At the r2SCAN level, Tl3In5S8 [Cc, No. 9] shows a net spin moment of 0.00 μB per atom.
According to r2SCAN+rVV10, CsPtGa4Sn2 [P4/mmm, No. 123] has a net spin moment of 0.00 μB per atom.